Computed values

Formula	System	Theory	Remark	Segregation energy relative to a substitutional site in bulk Ru (negative = favorable segregation) [eV]
Al solute at the (11-24)[1-100] symmetrical tilt grain boundary in hcp Ru	substituted for the most compressed Ru atom, one solute atom per 0.65 nm² of grain boundary	DFT-r2SCAN	this method missed its lab check	-0.18